compound	symmetry	functional	ρλ figure of merit along the worst transport axis [×10⁻¹⁶ Ω m²]
RuAl<sub>5</sub> intermetallic	I4/mcm	DFT (r2SCAN)	18.9